Simulation summary

When the reaction 1/3 Ru3(CO)12(g) + 4 O3(g) → Ru(s) + 4 CO2(g) + 4 O2(g) is calculated with r²SCAN+rVV10//rev-vdW-DF2 (remark: this method missed its lab check, putting depositions too far uphill), the electronic reaction energy is -16.70 eV, the reaction free energy with each gas at 1 bar (200 °C) is -18.85 eV, the reaction free energy with each gas at 1 bar (300 °C) is -19.32 eV and the reaction free energy with each gas at 1 bar (400 °C) is -19.77 eV.
We ran optB88-vdW//rev-vdW-DF2 on molybdenum growth via MoOCl4(gas) + 4/3 NH3(gas) → Mo(solid) + 2/3 N2(gas) + 1/2 O2(gas) + 4 HCl(gas) (remark: this method missed its lab check, putting depositions too far uphill) and found that its electronic reaction energy is 4.57 eV, its reaction free energy with each gas at 1 bar (200 °C) is 2.35 eV, its reaction free energy with each gas at 1 bar (300 °C) is 1.98 eV and its reaction free energy with each gas at 1 bar (400 °C) is 1.60 eV.
We ran r²SCAN+rVV10//rev-vdW-DF2 on the reaction Rh(acac)(cod)(g) + 23/4 HCHO(g) → Rh(s) + 27/4 CH2CO(g) + CO(g) + 17/4 CH4(g) (acac: acetylacetonate, cod: 1,5-cyclooctadiene) (remark: this method missed its lab check, putting depositions too far uphill) and found that its electronic reaction energy is 1.86 eV, its reaction free energy with each gas at 1 bar (200 °C) is -3.03 eV, its reaction free energy with each gas at 1 bar (300 °C) is -3.95 eV and its reaction free energy with each gas at 1 bar (400 °C) is -4.85 eV.